Computed values

WVSeTe3 [P3m1, no. 156] (under biaxial strain of -1.2% in the (0001) plane) was studied in rev-vdW-DF2, where its density of electronic states g(E) within roughly 0.2 eV on either side of the Fermi level equals 0.327 states/eV per atom, its spin polarization around the Fermi energy equals -10.87 %, its largest single-site spin moment (m_max) equals 0.786 μB, its E_strain equals 3.436 meV atom⁻¹ and its average of the two in-plane principal stresses (tension taken as positive) equals -1.805 GPa.
Ta2WMoSi8 [Cmm2, no. 35] (under biaxial strain of -3% in the (100) plane) was studied in GGA-PBE, where its a-axis length equals 4.655 Å, its b equals 7.785 Å, its cell parameter along the c axis equals 8.927 Å, its density equals 8.895 g cm⁻³, its mean nearest-neighbour (NN) spacing equals 2.566 Å and its shortest Si nearest-neighbour distance equals 2.551 Å.
Within GGA-PBE, tetragonal SrZrO3 [I4/mcm] (-1.6% uniaxial strain along [001]) is found to have a CBM effective mass of 0.67 m_0.
Within PBE0@PBE, SnSiO4 [P-3m1, no. 164] is found to have a calculated electronic band gap of 4.27 eV.